DFT results

Calculations on a neutral interstitial H atom in CoBa$_{2}$Ge$_{2}$O$_{7}$ (P$\bar{4}$2$_{1}$m, tetragonal) (supercell size: 24 atoms) with PBEsol yield a net spin magnetization integrated over the cell of 5 Bohr magnetons and a maximum site-projected spin moment of 2.394 Bohr magnetons.

Calculations on Ni-site P in wolframite-type MoNiO$_{4}$ (P2/c, monoclinic) (site fraction 1/4) with PBEsol (remark: not the ground state) yield a net spin magnetization integrated over the cell of 5 Bohr magnetons and a maximum site-projected spin moment of 1.263 Bohr magnetons.